First-principles data

We ran RPBE at r²SCAN's lattice on a fluorine atom occupying an arsenic lattice site (F_As) in zinc-blende gallium monoarsenide (space group F-43m, #216) (charge 0, C2v symmetry) and found that its mean distance from F to 2 Ga neighbours (for the defect's F, 64-site cell, one k-point) is 2.080 Å.